Computed values

In5Ga2AlN8 (space group P3m1), C substituting for N (site 2 of 8), 1 in 24
functional: r2SCAN meta-GGA
remark: doubtful
total spin magnetic moment of the cell: 0.120 μ_B
largest atomic spin magnetic moment: 0.052 μ_B